| compound | space group | case | theory | remark | result |
|---|---|---|---|---|---|
| Sr2Cu2Zn(100) | Immm | 4.2 Å slab | r²SCAN | - | nearest-neighbor distance averaged over all atoms 2.667 Å; film thickness (nucleus to nucleus) 2.629 Å; shortest interatomic distance d_min 2.348 Å |
| GaAl2As2Sb | Imm2 | - | PBEsol | doubtful | hole effective mass (harmonic mean over directions) 0.168 m_e |
| In2GaSb3 | C2/m | Zn substituting for Ga, 1 in 4 | PBEsol | - | lattice parameter along the a axis 6.062 Å; cell length b 5.919 Å; c lattice constant 17.31 Å; average of the 8 shortest interatomic distances from the doping site 3.030 Å; atomic volume change ΔΩ/Ω0 0.236 % |
| ordered Sn0.5Si2.5N4 | F-43m | - | PBEsol | - | conduction-band effective mass 0.47 m_e |